First-principles data

crystal; system; method; remark; result
bare Ir(111) slab; "C atom (in C2H6Al; bonded to 3 H and Al) of the adsorbed product of the step AlHMe2 → AlMe2* + H*, coverage 0.98 per nm²"; r²SCAN ΔSCF on r²SCAN+rVV10 geometries; "not checked against measurements; the product may have lower forms"; "core-level C 1s binding-energy shift (relative to C bonded to 3 H and Al in gaseous AlHMe2, after adding the adsorbate-free surface's work function) -0.86 eV; initial-state part of the C 1s shift (relative to C bonded to 3 H and Al in gaseous AlHMe2, after adding the adsorbate-free surface's work function) 1.08 eV; final-state (screening) part of the C 1s shift (relative to C bonded to 3 H and Al in gaseous AlHMe2, after adding the adsorbate-free surface's work function) -1.94 eV"
bare Cu(111) slab; "C atom (bonded to 3 H and C; one of 4 alike) of intact adsorbed SiH2(NEt2)2, coverage 0.67 per nm²"; r²SCAN ΔSCF on r²SCAN+rVV10 geometries; "not checked against measurements; the hole is probably overscreened in this small cell; a charge-transfer final state, so the main line may lie higher"; "core-level C 1s binding-energy shift (relative to C bonded to 3 H and C in gaseous SiH2(NEt2)2, after adding the adsorbate-free surface's work function) 0.00 eV; final-state (screening) part of the C 1s shift (relative to C bonded to 3 H and C in gaseous SiH2(NEt2)2, after adding the adsorbate-free surface's work function) -1.21 eV"
amorphous HfO2 with 6.7 OH per nm²; "C atom (in C7H12HfNO; bonded to H, 2 C and Hf; one of 5 alike) of the adsorbed product of the step O-Hf(C5H5)(NMe2)2* + H2O → O-Hf(C5H5)(NMe2)(OH)* + HNMe2 (earlier: HfCp(NMe2)3 binds at O-H and loses NMe2 as HNMe2), coverage 0.84 per nm²"; r²SCAN ΔSCF on r²SCAN+rVV10 geometries; "not checked against measurements; one small patch, and a learned potential made the glass; the product may have lower forms"; "core-level C 1s binding-energy shift (relative to C bonded to H, 2 C and Hf in gaseous HfCp(NMe2)3) -0.66 eV; initial-state part of the C 1s shift (relative to C bonded to H, 2 C and Hf in gaseous HfCp(NMe2)3) 0.10 eV; final-state (screening) part of the C 1s shift (relative to C bonded to H, 2 C and Hf in gaseous HfCp(NMe2)3) -0.76 eV"
gaseous isobutane; "C atom (bonded to 3 H and C; one of 3 alike), isolated molecule"; CCSD(T) with a fixed core hole on r²SCAN+rVV10 geometries; -; core-level C 1s binding-energy shift (relative to C bonded to 4 H in gaseous CH4) -0.42 eV
SiO2 on (1-100) 4H-SiC; "C atom (bonded to 4 Si at 1.86 to 1.90 Å; 2.3 Å from the defect's centre; 3.7 Å into the 4H-SiC from the interface) at interstitial H (charge -1; 5.5 Å into the 4H-SiC from the interface) in a stack"; HSE06 ΔSCF; "atoms' shifts narrowly missed their lab check; one small model of the interface"; core-level C 1s binding-energy shift (relative to the same atom without the defect) -0.75 eV
bare Ru(0001); C atom (bonded to O and 3 C) of intact adsorbed tBuOH, coverage 0.99 per nm²; r²SCAN ΔSCF on r²SCAN+rVV10 geometries; not checked against measurements; "core-level C 1s binding-energy shift (relative to C bonded to O and 3 C in gaseous tBuOH, after adding the adsorbate-free surface's work function) -0.30 eV; initial-state part of the C 1s shift (relative to C bonded to O and 3 C in gaseous tBuOH, after adding the adsorbate-free surface's work function) 1.80 eV; final-state (screening) part of the C 1s shift (relative to C bonded to O and 3 C in gaseous tBuOH, after adding the adsorbate-free surface's work function) -2.10 eV"
bare α-Al2O3(1-102); "C atom (in C5H7O2; bonded to H and 2 C) of reacted acetylacetone (enol) (split into C5H7O2 (on Al) and H (on O)), coverage 0.82 per nm²"; PBEsol ΔSCF on r²SCAN+rVV10 geometries; "not checked against measurements; other products may be lower"; core-level C 1s binding-energy shift (relative to C bonded to H and 2 C in gaseous Hacac) -0.58 eV
bare W(110) slab; "C atom (in C5H7CuO2; bonded to O and 2 C, and to W of the surface) of the adsorbed product of the step Cu(acac)2 → Cu(acac)* + acac*, coverage 0.88 per nm²"; RPBE ΔSCF on r²SCAN+rVV10 geometries; "not checked against measurements; the product may have lower forms"; core-level C 1s binding-energy shift (relative to C bonded to 4 H in gaseous CH4, after adding the adsorbate-free surface's work function) -1.22 eV
In0.5Ga0.5As(110) (clean surface); "C atom (bonded to 3 H and C; one of 2 alike) of intact adsorbed acetylacetone (enol), coverage 0.69 per nm²"; r²SCAN ΔSCF on r²SCAN+rVV10 geometries; "not checked against measurements; the alloy is an ordered stand-in; less sure, as electrons probably drifted into a level that the hole pulls down"; "core-level C 1s binding-energy shift (relative to C bonded to 3 H and C in gaseous Hacac, a mean over 2 such atoms) -0.68 eV; final-state (screening) part of the C 1s shift (relative to C bonded to 3 H and C in gaseous Hacac, a mean over 2 such atoms) -1.67 eV"
α-cristobalite SiO2(101) with 4.9 single silanols per nm²; "C atom (in C5H5MgO3; bonded to H and 2 C; C-C 1.34 to 1.49 Å) of the adsorbed product of the step O-Mg(C5H5)* + O3 → O-Mg(C5H5O3)* (earlier: MgCp2 binds at O-H and loses Cp as CpH), coverage 0.61 per nm²"; r²SCAN ΔSCF on r²SCAN+rVV10 geometries; "not checked against measurements; the product may have lower forms"; "core-level C 1s binding-energy shift (relative to C bonded to H, 2 C and Mg in gaseous MgCp2) -1.39 eV; initial-state part of the C 1s shift (relative to C bonded to H, 2 C and Mg in gaseous MgCp2) -0.70 eV; final-state (screening) part of the C 1s shift (relative to C bonded to H, 2 C and Mg in gaseous MgCp2) -0.69 eV"
hexagonal BN; defect pair of a carbon-for-boron substitution and a vacancy on the nitrogen sublattice, at the measured lattice, charge -2, atom: C with 2 B at 1.48 to 1.55 Å and 1 N at 1.85 Å, part of the defect; r²SCAN ΔSCF; such values missed their lab check; "core-level C 1s binding-energy shift (relative to C on N's site at charge -1) 1.89 eV; initial-state part of the C 1s shift (relative to C on N's site at charge -1) 2.47 eV; final-state (screening) part of the C 1s shift (relative to C on N's site at charge -1) -0.58 eV"
AlN(10-10) (clean surface); C atom (bonded to 3 C) of adsorbed Pt(MeCp)Me3 (with a ligand detached from its metal), coverage 1.08 per nm²; HSE06 ΔSCF on r²SCAN+rVV10 geometries; "not checked against measurements; partly dissociated, with a bond stretched by over 18%"; core-level C 1s binding-energy shift (relative to C bonded to 3 C and Pt in gaseous Pt(MeCp)Me3) -1.03 eV
bare Al(111); "C atom (in C4F4; bonded to 2 F and C, and to Al of the surface) of reacted hexafluorobutadiene (split into 2 × F (on Al) and C4F4 (on Al)), coverage 0.91 per nm²"; RPBE ΔSCF on r²SCAN+rVV10 geometries; "not checked against measurements; other products may be lower"; core-level C 1s binding-energy shift (relative to C bonded to 2 F and C in gaseous C4F6, after adding the adsorbate-free surface's work function) -4.66 eV
bare Ge(100), with buckled dimers (p(2×2)); "C atom (in C6H18N3Sn; bonded to 3 H and N; one of 6 alike) of reacted Sn(NMe2)4 (split into C6H18N3Sn (on Ge) and C2H6N (on Ge)), coverage 0.78 per nm²"; PBEsol ΔSCF on r²SCAN+rVV10 geometries; "not checked against measurements; other products may be lower"; core-level C 1s binding-energy shift (relative to C bonded to 3 H and N in gaseous Sn(NMe2)4) -0.64 eV
beta-Si3N4 (10-10) (clean surface); "C atom (in CH3In; bonded to 3 H and In) of reacted InMe3 (split into CH3In (on N) and 2 × CH3 (on Si)), coverage 0.76 per nm²"; PBEsol ΔSCF on r²SCAN+rVV10 geometries; "not checked against measurements; other products may be lower"; core-level C 1s binding-energy shift (relative to C bonded to 3 H and In in gaseous InMe3) 1.39 eV
bare RuAl(110); "C atom (in C12H13Ru; bonded to 2 C and Ru, and to Ru of the surface) of reacted (benzene)(1,3-cyclohexadiene)ruthenium (split into C12H13Ru (on Al and Ru) and H (on Ru)), coverage 1.00 per nm²"; r²SCAN ΔSCF on r²SCAN+rVV10 geometries; "not checked against measurements; other products may be lower"; "core-level C 1s binding-energy shift (relative to C bonded to H, 2 C and Ru in gaseous Ru(C6H6)(chd), C-C 1.42 to 1.43 Å, C-Ru 2.13 Å, after adding the adsorbate-free surface's work function) -0.79 eV; initial-state part of the C 1s shift (relative to C bonded to H, 2 C and Ru in gaseous Ru(C6H6)(chd), C-C 1.42 to 1.43 Å, C-Ru 2.13 Å, after adding the adsorbate-free surface's work function) 1.89 eV; final-state (screening) part of the C 1s shift (relative to C bonded to H, 2 C and Ru in gaseous Ru(C6H6)(chd), C-C 1.42 to 1.43 Å, C-Ru 2.13 Å, after adding the adsorbate-free surface's work function) -2.68 eV"